Computed values

Task: estimate the r²SCAN+rVV10 result for YBi15O24 (space group Pm).
Answer: calculated VBM–CBM gap 1.84 eV

Task: estimate the RPBE result for the (0001) face of CoNi2 (space group P-3m1) (slab: large).
Answer: oxygen adsorption energy calculated with the RPBE functional 0.53 eV

Q: What does r²SCAN+rVV10 give for the (20-1) face of Sc5Se6S2 (space group P2_1)?
A: The WF is 5.81 eV.

Q: What does r²SCAN+rVV10 give for NaBeSi3P5 (space group C2/c)?
A: The ⟨γ⟩_Wulff is 0.78 J m-2, the proportion of the equilibrium particle surface occupied by the dominant facet type is 51 %, the Wulff shape flatness is 2.05, the elongation ratio of the Wulff shape is 1.06, the sphericity of the equilibrium crystal shape is 0.82 and the nanoparticle formation energy (size 5 nm) is -0.258 eV/atom.

Task: estimate the r²SCAN+rVV10, without spin-orbit coupling, over all directions result for GeSi2O6 (space group Pnma).
Answer: electron effective mass 0.46 m₀

Q: What does r2SCAN give for a dilute Cu solute in TiNbC2 (space group R-3m)?
A: The solution energy of Cu is 2.68 eV, the E_sol(Cu) at the solubility limit is 2.68 eV, the V(cell with one Cu solute) − V(pristine cell) is 8.4 Å^3 and the heat of solution at saturation minus that from the element is 0.00 eV.

Q: What does r²SCAN+U give for VSbO5 (space group Pnma)?
A: The mean atomic volume is 13.9 A^3/atom.

Q: What does r²SCAN, against HSE06's band edges give for H at an interstitial site in delafossite CuGaO2 (space group R-3m)?
A: The defect donor level below the conduction band edge is 1.23 eV, the acceptor ionization energy is 2.37 eV, the deepest defect energy level (above the VBM or below the CBM, whichever is closer) is 1.22 eV and the formation energy of interstitial H⁺ with the Fermi level at the valence band maximum is 0.36 eV.